DFT results

BLYP predicts that TiWN (Pmn2$_{1}$, #31) has a volume per atom of 12.7 A^3/atom.
PBEsol gives GaCaGeH (P3m1, #156) a VRH shear modulus G of 43.15 GPa, a Hill-averaged Young's modulus of 103.1 GPa, a second-order elastic constant C$_{11}$ of 151.2 GPa, a second-order elastic constant C$_{12}$ of 42.02 GPa and a second-order elastic constant C$_{13}$ of 22.61 GPa.
Experimentally, LiCl (Fm-3m) at ambient pressure has a band gap of 9.5 eV (approximate, exciton absorption not clearly separated, optical absorption). HSE06 gives rock-salt lithium chloride (Fm$\bar{3}$m, #225) (at a pressure of 7.5 GPa) a calculated direct gap E$_{g}$,dir of 8.677 eV.
PBEsol predicts that ZnCdSe$_{2}$ (P$\bar{4}$m2, #115) has a volume per atom of 25.0 A^3/atom.